- V4ZnGeC2 (P-6m2), (11-20) surface, 4.4 Å film: DFT (PBEsol) density of electronic states g(E) within roughly 0.2 eV on either side of the Fermi level 0.561 states/eV per atom
- Bi2AsSe (R-3m, no. 166), (10-10) slab, slab thickness = 10.6 Å: DFT (PBEsol) work function Φ 4.20 eV
- VO2 (I4/m, no. 87), (101) slab, slab thickness = 8.1 Å: DFT (LDA) work function Φ 5.64 eV; vs experimental value: VO2 (P21/c): work function 4.81 eV
- ordered Rb0.5Li0.5Cl (P4/nmm, no. 129), (100) slab, slab thickness = 7.1 Å: hybrid DFT (HSE06) calculated direct band gap 5.931 eV
- Ba2CaSnSe4 (P2/m), Bi substituting for Sn, 1 in 4: MACE-MPA-0 (machine-learned potential) ΔE_sub 0.41 eV
- TiSiNbGe3 (C2, no. 5): PET-OMat-S (machine-learned potential) B0 130 GPa
- PdNi4 (C2/m, no. 12), (100) slab, slab thickness = 10.8 Å: DFT (LDA) magnetic moment per atom 0.59 μB per atom
- HfZrS2Se2 (C2/m, no. 12), two-dimensional (2D) nanosheet, 5 layers thick: rev-vdW-DF2 calculated direct band gap 0.704 eV
- ScMoO4F (C2/m, no. 12), neutral F self-interstitial, simulation box of 28 atoms: mBEEF net spin magnetic moment per cell 1 μ_B, largest local spin magnetic moment μ_spin 0.235 μ_B
- pyrite-type GeN2 (Pa-3): optB86b-vdW calculated maximum gap around the Fermi energy 2.661 eV, calculated E_LUMO − E_HOMO 2.661 eV
- Li3YAs2, film, in (10-10) orientation,, approximately 11 Å thick, indexed in the unit cell of the ordered structure: HSEsol CBM depth below vacuum 3.56 eV
- SiO2 (Ibam, no. 72), Cd-on-Si substitution (site 2 of 2), Cd doping level: 16.7%: TASK reflectance R at λ = 589 nm 6.659 %, optical constant n at 589 nm 1.450, Im(ñ) at 589 nm 0.460, optical constant n at 193 nm 1.547, Im(ñ) at 193 nm 0.004